Computed values

The reaction Mo(MeCp)(CO)2(NO) → Mo(MeCp)(CO)(NO)* + CO (Mo(MeCp)(CO)2(NO) = dicarbonyl(methylcyclopentadienyl)(nitrosyl)molybdenum) on OH-terminated amorphous SiO2 (4.1 OH nm⁻²) (1.45 nm² of surface per supercell) was studied in r2SCAN+rVV10 (remark: one patch of a glass that a learned potential made; the slab has a lower form), where its length of the new Mo-O bond in the product equals 2.24 Å.
The reaction O-H* + MoCp2H2 → O-MoH2(C5H5)* + CpH (MoCp2H2 = bis(cyclopentadienyl)dihydridomolybdenum) on OH-terminated amorphous Al2O3 (7.2 OH nm⁻²) (1.11 nm² of surface per supercell) was studied in r2SCAN+rVV10 (remark: one patch of a glass that a learned potential made; the slab has a lower form), where its length of the new Mo-O bond in the product equals 1.80 Å.
Within r2SCAN+rVV10, the reaction MoCl5 → MoCl4* + Cl* (with one of the surface's O pulled off it and onto the Mo) on amorphous TiO2 with 4.1 OH per nm² (1.46 nm² cell) (remark: one patch of a glass that a learned potential made; other bonds change too) is found to have a length of the new Mo-O bond in the product of 1.65 Å and a length of the new Cl-Ti bond in the product of 2.28 Å.
The reaction MoO2Cl2 → MoO2Cl* + Cl* (dissociative adsorption) on bare HfO2(-111) in the monoclinic phase (slab model with a 1.31 nm² lateral cell) was studied in r2SCAN+rVV10, where its Mo-O bond length of the newly formed bond in the product equals 2.32 Å and its Cl-Hf bond length of the newly formed bond in the product equals 2.44 Å.